gas-phase dissociation Ga(CH2SiMe3)Cl2⁻ → GaCl2⁻ + CH2SiMe3 | ωB97M-V//ωB97X-D3(BJ) (remark: not checked against measurements) | dissociation energy at 0 K: 1.43 eV
the gas-phase dissociation TaHCl3⁻ → TaCl3 + H⁻ | ωB97M-V//ωB97X-D3(BJ) (remark: not checked against measurements; a ground state's spin is unsure; spin-contaminated) | dissociation energy at 0 K: 3.74 eV
loss of H⁺ from gas-phase SnH3(NCO)⁺ leaving neutral SnH2(NCO) | ωB97M-V//ωB97X-D3(BJ) (remark: not checked against measurements) | dissociation energy at 0 K: 6.52 eV
dissociation of W(CO)5(NH3)⁺ into W(CO)4(NH3)⁺ and CO in the gas phase | ωB97M-V//ωB97X-D3(BJ) (remark: not checked against measurements; far from the other functionals) | dissociation energy at 0 K: 1.61 eV
gas-phase dissociation InCl2(OEt)⁺ → InCl2⁺ + OEt | ωB97M-V//ωB97X-D3(BJ) (remark: not checked against measurements; a structure keeps a stray imaginary mode; the ion is at best metastable) | dissociation energy at 0 K: 1.62 eV
dissociation of MoF5Cl⁻ into MoF4Cl⁻ and F in the gas phase | ωB97M-V//ωB97X-D3(BJ) (remark: not checked against measurements) | dissociation energy at 0 K: 4.05 eV
the gas-phase dissociation Co(CO)2(NO)(NCMe)⁺ → Co(CO)2(NCMe) + NO⁺, NCMe: acetonitrile | ωB97M-V//ωB97X-D3(BJ) (remark: not checked against measurements; spin-contaminated) | dissociation energy at 0 K: 4.63 eV
the gas-phase dissociation PhNMe2⁺ → C8H10N⁺ (SMILES [CH2]N(C)c1ccccc1) + H, parent molecule: N,N-dimethylaniline | ωB97M-V//ωB97X-D3(BJ) (remark: not checked against measurements) | dissociation energy at 0 K: 2.27 eV
gas-phase dissociation MgMe⁺ → Mg + CH3⁺ | ωB97M-V//ωB97X-D3(BJ) (remark: not checked against measurements) | dissociation energy at 0 K: 4.13 eV
the gas-phase dissociation HfOI⁺ → HfI + O⁺ | ωB97M-V//ωB97X-D3(BJ) (remark: not checked against measurements) | dissociation energy at 0 K: 13.80 eV
the gas-phase dissociation CuCl(NH2)⁻ → Cu(NH2) + Cl⁻ | ωB97M-V//ωB97X-D3(BJ) (remark: not checked against measurements; the double hybrid and the other functionals disagree) | dissociation energy at 0 K: 2.61 eV
gas-phase dissociation AlH(NEtMe2)⁻ (in loosely held pieces) → Al(NEtMe2) + H⁻ | ωB97M-V//ωB97X-D3(BJ) (remark: not checked against measurements; more diffuse functions might bind the anion more; the ion is at best metastable; a dipole-bound anion wouldn't show in this basis) | dissociation energy at 0 K: 2.01 eV
the gas-phase dissociation AsClBr⁻ → AsBr + Cl⁻ | ωB97M-V//ωB97X-D3(BJ) (remark: not checked against measurements; a ground state's spin is unsure) | dissociation energy at 0 K: 1.40 eV
gas-phase dissociation MoOCl(OMe)⁺ → MoOCl⁺ + OCH3 | ωB97M-V//ωB97X-D3(BJ) (remark: not checked against measurements) | dissociation energy at 0 K: 4.02 eV
dissociation of TeO2Br2⁻ into TeOBr2⁻ and O in the gas phase | ωB97M-V//ωB97X-D3(BJ) (remark: not checked against measurements) | dissociation energy at 0 K: 2.84 eV
gas-phase dissociation Ru(allyl)I(CO)2⁻ → RuI(CO)2 + allyl⁻ | ωB97M-V//ωB97X-D3(BJ) (remark: not checked against measurements) | dissociation energy at 0 K: 4.04 eV
the gas-phase dissociation BF2Cl⁻ → BF2 + Cl⁻ | ωB97M-V//ωB97X-D3(BJ) (remark: not checked against measurements; the ion is at best metastable) | dissociation energy at 0 K: 1.48 eV
loss of F⁻ from gaseous C2F3Br⁻ to give CF2CBr, parent molecule: bromotrifluoroethylene | ωB97M-V//ωB97X-D3(BJ) (remark: not checked against measurements) | dissociation energy at 0 K: 2.36 eV
gas-phase dissociation CHF=CF⁺ → C2F2⁺ + H, parent molecule: 1,2-difluorovinyl radical | ωB97M-V//ωB97X-D3(BJ) (remark: not checked against measurements; a ground state's spin is unsure) | dissociation energy at 0 K: 3.92 eV
unimolecular dissociation pathway BF(OH)⁻ → OH⁻ + BF in vacuum | ωB97M-V//ωB97X-D3(BJ) (remark: not checked against measurements) | dissociation energy at 0 K: 3.06 eV
loss of Cl⁺ from gas-phase MoF4Cl2⁺ leaving neutral MoF4Cl | ωB97M-V//ωB97X-D3(BJ) (remark: not checked against measurements) | dissociation energy at 0 K: 3.57 eV
gas-phase dissociation MoCl3(NEt2)⁻ → MoCl2(NEt2)⁻ + Cl | ωB97M-V//ωB97X-D3(BJ) (remark: not checked against measurements) | dissociation energy at 0 K: 4.28 eV
gas-phase dissociation GeCl4(PMe3)⁺ (in loosely held pieces) → GeCl4⁺ + PMe3 | ωB97M-V//ωB97X-D3(BJ) (remark: not checked against measurements) | dissociation energy at 0 K: 4.26 eV
gas-phase dissociation MoCpMe(CO)⁺ → MoCp(CO)⁺ + CH3 | ωB97M-V//ωB97X-D3(BJ) (remark: not checked against measurements) | dissociation energy at 0 K: 2.62 eV
the gas-phase dissociation Hacnac⁻ → CH3NHC(CH3)CHCO⁻ + CH3, parent molecule: 4-methylamino-3-penten-2-one | ωB97M-V//ωB97X-D3(BJ) (remark: not checked against measurements; a ground state's spin is unsure; more diffuse functions might bind the anion more; the ion is at best metastable; a dipole-bound anion wouldn't show in this basis) | dissociation energy at 0 K: 3.17 eV
the gas-phase dissociation SiMe3(iPr)⁺ → SiMe2(iPr)⁺ + CH3 | ωB97M-V//ωB97X-D3(BJ) (remark: not checked against measurements) | dissociation energy at 0 K: 1.52 eV
the gas-phase dissociation NiHF⁻ → NiH + F⁻ | ωB97M-V//ωB97X-D3(BJ) (remark: not checked against measurements) | dissociation energy at 0 K: 2.98 eV
gas-phase dissociation SF4Br⁺ (in loosely held pieces) → SF3Br⁺ + F | ωB97M-V//ωB97X-D3(BJ) (remark: not checked against measurements) | dissociation energy at 0 K: 2.65 eV
the gas-phase dissociation TeO2F2⁻ → TeO2F + F⁻ | ωB97M-V//ωB97X-D3(BJ) (remark: not checked against measurements; unsure, as CCSD(T) disagrees) | dissociation energy at 0 K: 3.38 eV
gas-phase dissociation GeCl3(NHMe)⁺ → GeCl2(NHMe) + Cl⁺ | ωB97M-V//ωB97X-D3(BJ) (remark: not checked against measurements) | dissociation energy at 0 K: 7.77 eV
loss of I⁻ from gaseous AlOI⁻ to give AlO | ωB97M-V//ωB97X-D3(BJ) (remark: not checked against measurements) | dissociation energy at 0 K: 1.72 eV
gas-phase dissociation SiH(NHtBu)2⁺ → Si(NHtBu)2⁺ + H | ωB97M-V//ωB97X-D3(BJ) (remark: not checked against measurements) | dissociation energy at 0 K: 3.93 eV